MgAl2(PO4)2(OH)2·8H2O [P-1] | r2SCAN | pressure derivative of the band gap: 117 meV/GPa | calculated change in band gap per unit volumetric strain: -7.18 eV | calculated direct-gap volume deformation potential aV: -7.42 eV | K: 61.5 GPa
Zn2NiSeO6 [C2/c, monoclinic] | r2SCAN+U | pressure derivative of the band gap: 27.1 meV/GPa | calculated change in band gap per unit volumetric strain: -4.42 eV | calculated direct-gap volume deformation potential aV: -3.81 eV | logarithmic volume derivative of the magnetic moment: -0.01 | K: 164 GPa
Ce(CO3)F [P-62c] | r2SCAN+U | pressure derivative of the band gap: -5.0 meV/GPa | calculated change in band gap per unit volumetric strain: 0.55 eV | calculated direct-gap volume deformation potential aV: 0.55 eV | logarithmic volume derivative of the magnetic moment: 0.03 | K: 110 GPa
Ba5Ta2O9(O2) [C2/c, monoclinic] | r2SCAN | pressure derivative of the band gap: 2.5 meV/GPa | calculated change in band gap per unit volumetric strain: -0.20 eV | calculated direct-gap volume deformation potential aV: -0.31 eV | K: 80.9 GPa
AgVWO6 [P-31c, trigonal] | r2SCAN | pressure derivative of the band gap: -31.5 meV/GPa | calculated change in band gap per unit volumetric strain: 2.24 eV | calculated direct-gap volume deformation potential aV: 2.16 eV | K: 71.1 GPa
GaZrF5 [P21/c] | r2SCAN | pressure derivative of the band gap: -129 meV/GPa | calculated change in band gap per unit volumetric strain: 4.09 eV | calculated direct-gap volume deformation potential aV: 3.82 eV | K: 31.8 GPa
MgIn2Te4 [R-3m, rhombohedral] | r2SCAN+rVV10 | pressure derivative of the band gap: 72.7 meV/GPa | calculated change in band gap per unit volumetric strain: -1.96 eV | calculated direct-gap volume deformation potential aV: -1.90 eV | K: 27.0 GPa
Cs2SiP2 [Ibam, orthorhombic] | r2SCAN+rVV10 | pressure derivative of the band gap: -15.2 meV/GPa | calculated change in band gap per unit volumetric strain: 0.33 eV | calculated direct-gap volume deformation potential aV: 1.91 eV | K: 21.8 GPa
SrZn2P2 [I4/mmm, tetragonal] | r2SCAN | pressure derivative of the band gap: -40.8 meV/GPa | calculated change in band gap per unit volumetric strain: 2.56 eV | calculated direct-gap volume deformation potential aV: 0.61 eV | K: 62.8 GPa
GdFe3(BO3)4 [R32] | r2SCAN+U | pressure derivative of the band gap: 15.9 meV/GPa | calculated change in band gap per unit volumetric strain: -2.74 eV | calculated direct-gap volume deformation potential aV: -2.81 eV | logarithmic volume derivative of the magnetic moment: 0.03 | K: 172 GPa
AgIn5Te8 [C2, monoclinic] | r2SCAN+rVV10 | pressure derivative of the band gap: 11.3 meV/GPa | calculated change in band gap per unit volumetric strain: -0.32 eV | calculated direct-gap volume deformation potential aV: -0.32 eV | K: 28.6 GPa
SeOF2 [Pca2_1, orthorhombic] | r2SCAN+rVV10 | pressure derivative of the band gap: -167 meV/GPa | calculated change in band gap per unit volumetric strain: 2.61 eV | calculated direct-gap volume deformation potential aV: 2.61 eV | K: 15.6 GPa
InSb4F13 [I-4, tetragonal] | r2SCAN | pressure derivative of the band gap: -192 meV/GPa | calculated change in band gap per unit volumetric strain: 4.12 eV | calculated direct-gap volume deformation potential aV: 3.71 eV | K: 21.4 GPa
InRuO4 [P2_1/c, monoclinic] | r2SCAN | pressure derivative of the band gap: -3.6 meV/GPa | calculated change in band gap per unit volumetric strain: 0.69 eV | calculated direct-gap volume deformation potential aV: 0.42 eV | logarithmic volume derivative of the magnetic moment: 0.59 | K: 195 GPa
La2ZnHfO6 [R-3, rhombohedral] | r2SCAN | pressure derivative of the band gap: -13.5 meV/GPa | calculated change in band gap per unit volumetric strain: 2.12 eV | calculated direct-gap volume deformation potential aV: 2.12 eV | K: 157 GPa
Ba4MnTaO8 [Cmmm, orthorhombic] | r2SCAN+U | pressure derivative of the band gap: -9.3 meV/GPa | calculated change in band gap per unit volumetric strain: 1.01 eV | calculated direct-gap volume deformation potential aV: 1.03 eV | logarithmic volume derivative of the magnetic moment: 0.14 | K: 108 GPa